DFT-PBE run on LaYO3 (space group P-3m1), (11-20) surface, 7.5 Å film finished: electron affinity (EA) = 0.64 eV
DFT-PBE run on (110) GaAs surface, 18.4 Å film finished: surface formation energy = 0.57 J/m² [experiment: surface energy 0.76 J/m² (single crystal, (110) face, double cantilever beam)]
DFT-HSE06 run on Zn₃MgS₄ (space group No. 215) (remark: doubtful: it includes the strain energy of another functional's geometry) finished: energy of mixing ΔE_mix (reference states: ZnS and MgS, both in space group F4̄3m) = 7.438 meV atom⁻¹
PET-OMAD-S (machine-learned potential) run on (100) Ag₃Li surface (space group No. 139), 8.0 Å film finished: surface formation energy = 0.98 J/m²
DFT-r2SCAN run on ScGe (space group No. 63) finished: N(E) within ~0.2 eV of EF = 0.459 states/eV per atom, mean Fermi velocity ⟨vF⟩ = 4.783 10⁵ m/s
DFT-PBEsol run on Cs₆Cl₅Br (space group No. 65) finished: bulk modulus B0 = 18 GPa
DFT-PBE run on Si2CGe (space group P3m1), (11-20) surface, 3.4 Å film finished: N(E) within ~0.2 eV of EF = 0.123 states/eV per atom
PET-OMat-S (machine-learned potential) run on SiC (space group Imm2), neutral C-on-Si antisite, under +2.25% of biaxial strain in the (110) plane, 32-atom cell, Si-rich finished: energy of formation = 4.39 eV